Calculated properties

formula & functional & remark & closest Hf(ads)–N(surf) contact [Å] & minimum Hf-Hf bond length between adsorbate and surface [Å] & closest N(ads)–Hf(surf) contact [Å] & length of the longest Hf-N bond within the adsorbed species [Å] & d(C–N) in the adsorbate [Å] \\
\hline
Hf(HN(CH3)2)(NH) adsorbed on Hf/N-terminated HfN(100) & rev-vdW-DF2 & the program warned about an electronic state & 2.13 & 3.08 & 2.13 & 2.35 & 1.48 \\